First-principles data

Calculations on the reaction CH3* → CH3(g) (desorption of a radical) at a surface N atom on otherwise hydrogen-covered InN(000-1) surface (H coverage of 3/4 monolayer, adjacent N-H group, surface supercell of 1.30 nm²) with RPBE//r2SCAN+rVV10 (remark: not checked against measurements) yield a desorption energy of 3.21 eV.
Calculations on the reaction Cl* → Cl(g) (desorption of a radical) at a surface In atom on otherwise clean InP(111)A-2×2 (a neighbouring P bears nothing, 1.80 nm² cell) with RPBE//r2SCAN+rVV10 (remark: not checked against measurements) yield a desorption energy of 2.49 eV.